r2SCAN meta-GGA gives Y2ZrO5 [P21/c, monoclinic] (remark: without LO-TO splitting) a maximum zone-center phonon frequency (no LO-TO splitting) of 741 1/cm.
r2SCAN meta-GGA predicts that ThMgAs2 [R-3m, rhombohedral] has a volume of 24.8 Å³/atom.
DFT (PBEsol) gives KTi2Bi2H [P4/mmm, tetragonal] an e-ph-limited resistivity at 300 K, minimised over current direction of 16.41 micro-ohm cm, an electrical resistivity anisotropy ratio (max/min) of 10.08, a resistivity due to phonon scattering at 77 K, calculated with Ziman's formula of 4.05 micro-ohm cm, a phonon-limited TCR at 300 K of 0.36 % per K, an electron momentum relaxation time at 300 K (Drude model) of 14.7 fs and a DFT-PBEsol intraband plasma frequency of 3.76 eV.
r2SCAN+rVV10 predicts that Li4CaSn4Te7 [P21/m, monoclinic] has a magnetic moment per atom of 0.00 Bohr magnetons per atom.
HSE06 hybrid DFT gives Sr2ZnP2 [Pmmn, orthorhombic] a volume of 25.3 Å³/atom.
r2SCAN meta-GGA predicts that TiPd5 [Cmmm, orthorhombic] has a width of the hyperbolic energy window of 0.00 eV, a chroma in the L*a*b* color space of 1, a L* value of 85, a CIE a* of 0.00, a b* of 1 and a lowest plasma energy ħω_p over all polarisations of 3.74 eV.
r2SCAN meta-GGA gives Th4AlP3 [Pm-3m] a volume of 26.3 Å³/atom.
r2SCAN meta-GGA predicts that BeAs [P21/m] (temperature: 300) has a lattice contribution to the thermal conductivity at 300 K, maximized over direction (Boltzmann equation, r2SCAN functional) of 40.76 W m-1 K-1, a smallest principal value of the lattice thermal conductivity tensor at 300 K calculated with the r²SCAN functional of 9.26 W m-1 K-1, a ratio of the largest to the smallest principal lattice thermal conductivity at 300 K calculated with r2SCAN of 4.4, a mean κ_lat at 300 K with no phonon–isotope scattering (r2SCAN phonon BTE) of 21.67 W m-1 K-1, a mean fractional phonon linewidth ⟨Γ/ω⟩ at T = 300 K from r²SCAN of 1.1 % and a proportion of κL due to wave-like phonon tunnelling at 300 K (Boltzmann equation, r2SCAN) of 1 %.
r2SCAN meta-GGA gives Ba2Cu3Ag [P-3m1, trigonal] a volumetric mass density of 5.97 g/cm³, a cohesive energy of 3.14 eV atom⁻¹ and a D(EF) of 0.545 per eV per atom.
r2SCAN meta-GGA gives K2CN2 [C2/m, monoclinic] an ε(0) of 6.4.
r2SCAN meta-GGA gives ordered Ba0.5Sr0.5O [Pmmn, orthorhombic] (remark: or more) a highest hole effective mass in any crystal direction of 50 mₑ.
r2SCAN meta-GGA gives Sc9B4C3 [R-3m, rhombohedral] an enthalpy of formation of -0.63 eV atom⁻¹.
r2SCAN meta-GGA predicts that Ca2Pd2CuGe3 [Amm2, orthorhombic] has an enthalpy of formation of -0.64 eV atom⁻¹.
r2SCAN meta-GGA gives Na2Pb2O3 [I213] an ε(0) of 23.8.
r2SCAN meta-GGA gives C40 TaSi2 [P6222] a magnetic moment per atom of 0.00 Bohr magnetons per atom.
r2SCAN, of the electrons alone, at long wavelengths predicts that CaZn(SCN)4 [P-1, triclinic] has an index of refraction of 1.783 and an optical anisotropy Δn of 0.464.